Simulation summary

Calculations on L12 Ti3Au(111) surface (11.6-Å-thick slab) with r²SCAN yield a γ_surf of 1.97 J/m^2.

Calculations on AlCuAg(100) surface (#44) (9.1-Å-thick slab) with PET-MAD-S 1.6 (machine-learned potential) (remark: doubtful) yield a γ_surf of 1.49 J/m^2.

With r²SCAN, we obtain for the (111) surface of YSn3 (Pm-3m) (10.6 Å film) (remark: doubtful: it includes the strain energy of another functional's geometry) a γ_surf of 0.39 J/m^2.

Calculations on TaScB2(100) surface (#31) (9.4-Å-thick slab) with PET-OMat-S (machine-learned potential) yield a γ_surf of 2.61 J/m^2.

Calculations on LuRbOS(11-20) surface (#160) (5.5-Å-thick slab) with GGA-PBE yield a γ_surf of 0.43 J/m^2.

Calculations on the (010) surface of CoFe (Cmmm) (16.2 Å film) with GGA-PBE yield a γ_surf of 2.28 J/m^2.

With GGA-PBE, we obtain for Zn3MgS2Te2(11-20) surface (#156) (8.3-Å-thick slab) a γ_surf of 0.23 J/m^2.

Calculations on Th2S3-type Ti2O3(100) surface (7.8-Å-thick slab) with MACE-MPA-0+D3(BJ) (machine-learned potential) yield a γ_surf of 1.16 J/m^2.

With GGA-PBEsol, we obtain for CoVSi(100) surface (#62) (11.8-Å-thick slab) a γ_surf of 3.46 J/m^2.

With PET-MAD-S 1.6+D3(BJ) (machine-learned potential), we obtain for Al2SiO5(001) surface (#63) (4.5-Å-thick slab) a γ_surf of 2.20 J/m^2.

With PBE+D4, we obtain for Al2BaTe4(100) surface (#97) (8.5-Å-thick slab) (remark: doubtful: it includes the strain energy of another functional's geometry) a γ_surf of 0.33 J/m^2.

With GGA-PBEsol, we obtain for the (11-20) surface of CrCdSTe (P3m1) (3.8 Å film) a γ_surf of 0.23 J/m^2.

With LAK, we obtain for Sn3SeTe2(10-10) surface (#164) (15.1-Å-thick slab) (remark: doubtful: it includes the strain energy of another functional's geometry) a γ_surf of 0.11 J/m^2.

With GGA-PBE, we obtain for Pt(110) surface (4.2-Å-thick slab) a γ_surf of 1.97 J/m^2. In experiments on Pt (Fm-3m), the mean surface energy is 2.28 J/m² (at the melting point).

With PET-MAD-S 1.6 (machine-learned potential), we obtain for CdCaF4(100) surface (#59) (7.8-Å-thick slab) a γ_surf of 0.72 J/m^2.

With r²SCAN, we obtain for AlGa2Sb3(11-20) surface (#156) (8.6-Å-thick slab) (remark: doubtful: it includes the strain energy of another functional's geometry) a γ_surf of 0.58 J/m^2.